* C14H10Au2CuN6 [P21/c]: r2SCAN+rVV10 shifted to the HSE06 gap refractive index at 589 nm (along a) 1.74, refractive index at 589 nm (along c) 1.79, refractive index at 589 nm (along b) 1.84
* Hf2ZrFeIr2Al3 [Cm, No. 8]: r2SCAN states at the Fermi level 0.48 per eV per atom